Formula; Space group; Functional; Remark; Highest-frequency Γ mode without LO–TO splitting [cm⁻¹]
In3AgLa2; No. 156; DFT-PBEsol; without LO-TO splitting; 157
GaNiY; No. 187; DFT-PBEsol; without LO-TO splitting; 231